DFT results

monoclinic GaAl2Se3 in C2/m, no. 12 was studied in r2SCAN+D3(BJ), where its hole conductivity effective mass (directional harmonic mean) equals 0.772 mₑ.
A two-dimensional structure of diindium pentatelluride(II) in C2/c, no. 15 (3-layer) was studied in rVV10, where its hole conductivity effective mass (directional harmonic mean) equals 0.475 mₑ.
Al3GaS4F4 in P3m1 was studied in r2SCAN+D3(BJ), where its hole conductivity effective mass (directional harmonic mean) equals 1.951 mₑ and its mixing enthalpy with respect to P3m1 GaSF and P3m1 AlSF equals 0.487 meV per atom.
Cd4ZnS3Se2 in Cm was studied in r2SCAN+SOC, where its hole conductivity effective mass (directional harmonic mean) equals 0.317 mₑ.
SrInAlTe4 in P4/nbm was studied in r²SCAN, where its hole conductivity effective mass (directional harmonic mean) equals 0.606 mₑ.
A two-dimensional structure of BiSbTe2Se was studied in PBEsol+D3, where its hole conductivity effective mass (directional harmonic mean) equals 0.426 mₑ.
Within r²SCAN, orthorhombic Bi2Se2ICl in Pmn21, no. 31 is found to have a hole conductivity effective mass (directional harmonic mean) of 1.719 mₑ.
monoclinic RbNaZnS2 in C2/c, no. 15 was studied in r²SCAN, where its hole conductivity effective mass (directional harmonic mean) equals 0.996 mₑ.
A two-dimensional structure of orthorhombic Hf2SSe3 in Pmn21, no. 31 (1L) was studied in rVV10, where its hole conductivity effective mass (directional harmonic mean) equals 0.192 mₑ.
orthorhombic MgCu2SiS2Se2 in Fmm2, no. 42 was studied in BEEF-vdW, where its hole conductivity effective mass (directional harmonic mean) equals 0.544 mₑ.
Within r2SCAN+D4+SOC, a two-dimensional structure of monoclinic MgBrAt in C2/m, no. 12 (1L) is found to have a hole conductivity effective mass (directional harmonic mean) of 0.460 mₑ.
A two-dimensional structure of 4H-cadmium dibromide (2-layer) was studied in rVV10 (remark: doubtful), where its hole conductivity effective mass (directional harmonic mean) equals 0.933 mₑ.
Within r2SCAN+rVV10, a two-dimensional structure of monoclinic tungstyl chloride (WO2Cl2) in Cc, no. 9 (2-layer) (remark: doubtful) is found to have a hole conductivity effective mass (directional harmonic mean) of 2.165 mₑ.
Within rev-vdW-DF2, a sheet of 1T-HfSe2 in P-3m1 (4 layers) is found to have a hole conductivity effective mass (directional harmonic mean) of 0.180 mₑ.
trigonal TlCdSbBr6 in P312, no. 149 was studied in r2SCAN+rVV10, where its hole conductivity effective mass (directional harmonic mean) equals 1.943 mₑ.
Within r²SCAN, monoclinic Zr3Pd3PtAs4 in Cm, no. 8 is found to have a hole conductivity effective mass (directional harmonic mean) of 0.380 mₑ and a mixing enthalpy with respect to I-42m Zr3Pt4As4 and I-42m Zr3Pd4As4 of 0.049 meV per atom.
Within rVV10, Ca2OCl2 in P-3m1 is found to have a hole conductivity effective mass (directional harmonic mean) of 1.365 mₑ.
monoclinic YLuBiSbO8 in C2, no. 5 was studied in mBJ (remark: doubtful), where its hole conductivity effective mass (directional harmonic mean) equals 5.001 mₑ.
Within BEEF-vdW, monoclinic SrAgAuSnS4 in C2, no. 5 is found to have a hole conductivity effective mass (directional harmonic mean) of 0.605 mₑ.
AlGa2B3N6 in P31m was studied in LAK, where its hole conductivity effective mass (directional harmonic mean) equals 0.750 mₑ and its mixing enthalpy with respect to P3m1 AlBN2 and P3m1 GaBN2 equals -0.718 meV per atom.
monoclinic GeBiSbTe4 in Cm, no. 8 was studied in r2SCAN+rVV10, where its hole conductivity effective mass (directional harmonic mean) equals 0.314 mₑ.
Within GGA-PBEsol, monoclinic La2Ga2Te2SeS in Pm, no. 6 is found to have a hole conductivity effective mass (directional harmonic mean) of 0.308 mₑ, a Hill-averaged shear modulus GH of 32.64 GPa, a Young's modulus E in the Hill approximation of 82.23 GPa, a Γ-point frequency of the computational cell's topmost phonon branch of 209.1 cm^-1, a mixing enthalpy with respect to Pm LaGaTeSe and Pm LaGaTeS of 1.372 meV per atom and a Voigt-Reuss-Hill Poisson ratio ν_VRH of 0.260.
Within r²SCAN, monoclinic Mn5BeTe6 in Cm, no. 8 (remark: not the ground state) is found to have a hole conductivity effective mass (directional harmonic mean) of 0.272 mₑ, a Hill-averaged shear modulus GH of 15.14 GPa, a Young's modulus E in the Hill approximation of 40.78 GPa, a largest on-site spin moment of 4.619 Bohr magnetons, a mixing enthalpy with respect to F-43m BeTe and F-43m MnTe of 15.21 meV per atom and a Voigt-Reuss-Hill Poisson ratio ν_VRH of 0.347.
Within GGA-PBEsol, HgP2 in Cm (remark: doubtful: it relaxed to a cell whose proportions differ from the given one's by over 8%) is found to have a hole conductivity effective mass (directional harmonic mean) of 0.343 mₑ, a Hill-averaged shear modulus GH of 15.18 GPa, a Young's modulus E in the Hill approximation of 39.40 GPa, an elastic tensor component C11 of 115.1 GPa and an elastic tensor component C12 of 23.36 GPa.